With r2SCAN ΔSCF on r2SCAN+rVV10 geometries, we obtain for an N atom (in C6H20Hf2N3O3; bonded to 2 C and Hf; one of 3 alike) of the adsorbed product of the step Hf-O-H* + Hf(NMe2)4 → Hf-O-Hf(NMe2)3* + HNMe2 (earlier: HfCl4 binds at O-H and loses Cl as HCl, then H2O replaces the grafted group's Cl with OH, releasing HCl (three times)) on (101) face of alpha-cristobalite SiO2 carrying 4.9 hydroxyls per square nanometre as single silanols (coverage 0.61 per nm²) (remark: not checked against measurements; the product may have lower forms) a core-level N 1s binding-energy shift (relative to N bonded to 2 C and Hf in gaseous Hf(NMe2)4) of -0.03 eV, an initial-state part of the N 1s shift (relative to N bonded to 2 C and Hf in gaseous Hf(NMe2)4) of 0.56 eV and a final-state (screening) part of the N 1s shift (relative to N bonded to 2 C and Hf in gaseous Hf(NMe2)4) of -0.59 eV.